DFT results

1. ZrB<sub>2</sub> [P6/mmm, No. 191], solute Ta atoms, chemical-potential range limited by precipitation of the pure elements or by vacancies forming spontaneously, without other compounds as competing phases: RPBE on r2SCAN geometries (remark: the same calculation in r2SCAN missed its lab check; may not be converged with the cell's size; this route is in doubt) activation energy for Zr-vacancy-mediated diffusion at equilibrium under Zr-rich conditions, referenced to the most stable site 11.39 eV, equilibrium activation energy for diffusion by the Zr vacancy mechanism, relative to its most stable site (B-rich limit) 8.40 eV
2. the reaction AlCl3* → AlCl2* + Cl* on Al-terminated RuAl(100) precovered with 5.6 Cl per nm², 1.07 nm² cell: optB88-vdW//rev-vdW-DF2 (remark: the same calculation in rev-vdW-DF2 missed its lab check on clean surfaces' barriers; the saddle has no imaginary mode on a rigid slab; the search may have missed a lower arrangement of the layer) intrinsic activation energy of the surface step, from the adsorbed reactant 0.55 eV
3. MoS<sub>2</sub>, 6 layers, AbA CaC AbA BcB AbA BcB stacking, site letters run upward through the stack, cations lowercase and anions uppercase: r2SCAN+rVV10 cell parameter a (kept at the isolated-layer value) 3.171 Å, potential step ΔV (upper minus lower vacuum) -56.4 mV, vertical 2D polarization (up is positive) -0.499 pC/m
4. beta-Si<sub>3</sub>N<sub>4</sub> [P6<sub>3</sub>/m, No. 176], Ge<sub>Si</sub>-Hf<sub>Si</sub> pair, -1 charge state, S = 1/2, symmetry close to C1: r2SCAN on HSE06 geometries (remark: this charge is never the stable one) total germanium spin population 0.00 electrons, total hafnium spin population 0.36 electrons, total nitrogen spin population 0.31 electrons, total silicon spin population 0.33 electrons
5. amorphous gallium zinc oxide with an atomic Ga:Zn ratio of 1:2, mean spectrum of 8 random O atoms, no defects, quench #6, broadening = 1 eV, energy calibrated to expt. ZnO peak: r2SCAN with half a core hole (remark: such values missed their lab check; a learned potential made the glass) rising-edge energy at 0.25 Mb in the O K-edge absorption spectrum 532.37 eV, O K-edge XAS intensity-weighted average energy (IWAE, 528–548 eV) 538.96 eV, energy of the sole O K-edge XANES peak 536.9 eV
6. Hhfac adsorbed on Al/Cu-terminated θ-CuAl2(101), Hhfac: hexafluoroacetylacetone (enol): rev-vdW-DF2 change in zero-point energy upon adsorption -0.03 eV, net Bader charge of the adsorbate -1.55 e, Δφ on adsorption at 1.88 nm² per adsorbate 0.14 eV, harmonic ν<sub>max</sub> of the adsorbate 3478 cm-1
7. second transition state in the aqueous oxidation of the Si-H bond of Si(OH)3-H by peracetic acid with HF, 3 further explicit waters, etchant at 1 mol/L, its parts already together, multistep oxidation; at this point: H-O forms, Si-H breaks and O-O breaks: ωB97M-V/SMD//B3LYP-D4 Wiberg bond order between the central Si and the leaving H 0.55, IAO net charge q(Si) of the central atom 1.72 e, IAO charge q(H) of the leaving atom -0.19 e
8. amorphous indium zinc oxide with an atomic In:Zn ratio of 1:2, O atom (neighbours Zn at 1.94 Å (which has 4 O), Zn at 1.95 Å (4 O), Zn at 2.06 Å (4 O), In at 2.07 Å (5 O)), no defects, quench #6, broadening = 1 eV, energy calibrated to expt. ZnO peak: LAK with a full core hole on r2SCAN geometries (remark: not checked against measurements; a learned potential made the glass) O K-edge absorption cross section at the 1st of 3 peaks 0.82 Mb, cross section at the 2nd of 3 maxima in the O K-edge NEXAFS 1.00 Mb, oxygen K-edge X-ray absorption cross section at peak 3 of 3 0.46 Mb
9. amorphous Ga-Zn oxide (Ga:Zn = 5:1), metal with a share of the trapped electrons at interstitial H (charge -1; with two electrons trapped on metals): HSE06 on r2SCAN geometries (remark: such values missed their lab check; a learned potential made the glass; some sites may ionize in a larger cell; most sites include a lasting rearrangement of the glass) absolute ⁶⁷Zn C_Q (mean of 9 sites where that metal is Zn) 23.9 MHz, smallest absolute ⁶⁷Zn quadrupole coupling constant C_Q among 9 sites occupied by Zn 17.3 MHz, largest absolute ⁶⁷Zn NQCC (C_Q) of 9 sites with Zn in that position 34.6 MHz, 1σ width of the distribution of zinc-67 quadrupolar coupling (C_Q) magnitudes over 9 Zn sites 6.3 MHz
10. adsorbate-free Mo(110), surface Mo atom (bonded to 10 Mo, and to C of the adsorbate; 0.1 Å above the adsorbate-free surface's top heavy atom) beside intact adsorbed CF3, at a coverage of 0.89/nm²: r2SCAN+rVV10 min. Mo-Mo bond distance 2.70 Å, largest bonded Mo–Mo distance 3.16 Å, molybdenum–carbon bond distance to the adsorbate 2.22 Å
11. amorphous In-Ga-Zn oxide (In:Ga:Zn = 1:3:6), O atom (bonded to 1 In and 3 Zn at 1.98 to 2.09 Å), defect-free, quenched sample 8: r2SCAN with semicore states (remark: such values missed their lab check; a learned potential made the glass) electric quadrupole coupling constant C_Q of the O-17 nucleus 1.33 MHz
12. lanthanum-doped HfO<sub>2</sub>/SiO<sub>2</sub> on (001) silicon, O atom (bonded to 2 Si at 1.66 to 1.67 Å and 1 La at 2.71 Å; 2.5 Å from the defect's centre; at the SiO2/HfO2 interface nearest the channel's upper face) at an O vacancy with added F (charge +1; at the SiO2/HfO2 interface nearest the channel's upper face) in a stack: HSE06 ΔSCF (remark: atoms' shifts narrowly missed their lab check; one small model of the interface) shift in the oxygen 1s binding energy from its average in the interior of the amorphous SiO<sub>2</sub> on the channel's upper face in the structure without the defect 0.98 eV